Simulation summary

K4Tl2SCl4 (P4/mnc, tetragonal) / r2SCAN+rVV10 / V/N: 29.0 Å^3/atom
Cs3KPd (Pm-3m, cubic) / DFT (PBE) / V/N: 71.8 Å^3/atom
CeRu5Al4 (R-3m, rhombohedral) / r2SCAN meta-GGA / V/N: 14.5 Å^3/atom
Pd2ThO6 (P-31m) / r2SCAN+rVV10 / V/N: 12.8 Å^3/atom
TiMn2Rh4Sb3 (Imm2, orthorhombic) / r2SCAN+rVV10 / V/N: 17.4 Å^3/atom
Ca2Pd3Be (P6_3/mmc, hexagonal) / r2SCAN meta-GGA / V/N: 17.7 Å^3/atom
RbTlO (C2/m, monoclinic) / HSE06 hybrid DFT / V/N: 26.2 Å^3/atom
Rb2ZnSiS4 (C2) / r2SCAN+rVV10 / V/N: 27.0 Å^3/atom